DFT results

At the PBEsol level, CsCdI2Br (Pmmm) (remark: without LO-TO splitting) shows a highest Γ-point phonon frequency of 160 cm^-1. According to PET-OMat-S (machine-learned potential), Al4NiCoIr2 (P4/mmm, #123) (remark: without LO-TO splitting) has a highest Γ-point phonon frequency of 449 cm^-1. According to PET-OMat-S (machine-learned potential), ordered Ba0.5Ca0.5Si2 (P-3m1, #164) (at the lattice parameters of BaSrSi4) (remark: without LO-TO splitting) has a highest Γ-point phonon frequency of 391 cm^-1. According to PBE, Mo3Ag (Pm-3m, #221) (remark: without LO-TO splitting) has a highest Γ-point phonon frequency of 225 cm^-1. At the PET-OMat-S (machine-learned potential) level, ordered PdGe0.25Si0.75 (Pm, #6) (remark: without LO-TO splitting) shows a highest Γ-point phonon frequency of 351 cm^-1. According to PBE, ordered Mg0.5Zn0.5O (P3m1, #156) (under uniaxial strain of -0.5% in the [1-100] direction) (remark: without LO-TO splitting) has a highest Γ-point phonon frequency of 517 cm^-1. According to PBE, InAl3As4 (P-4m2) (on the lattice of GaAl3As4) (remark: without LO-TO splitting) has a highest Γ-point phonon frequency of 384 cm^-1. At the SevenNet-0 (machine-learned potential) level, Sc2CoLi (Fm-3m, #225) (at the lattice parameters of LiRhSc2) (remark: without LO-TO splitting) shows a highest Γ-point phonon frequency of 354 cm^-1. At the GFN1-xTB (tight binding) level, SnSi4C5 (P3m1) (-0.8% biaxial strain in the (0001) plane) (remark: without LO-TO splitting) shows a highest Γ-point phonon frequency of 872 cm^-1. According to PET-MAD-S 1.6 (machine-learned potential), Ti2ZrHfN4 (Cm, #8) (remark: without LO-TO splitting) has a highest Γ-point phonon frequency of 596 cm^-1. According to PBEsol, BeZrSi (P63/mmc, #194) (remark: without LO-TO splitting) has a highest Γ-point phonon frequency of 676 cm^-1. According to PET-MAD-S 1.6+D3(BJ) (machine-learned potential), PdHfSi (Pnma, #62) (at a pressure of 15 GPa) (remark: without LO-TO splitting) has a highest Γ-point phonon frequency of 420 cm^-1.